Simulation summary

Formula  Symmetry  Method  Volume [Å³/atom]
Mg6Ca3Sb2PAs3  P31m  HSE  24.7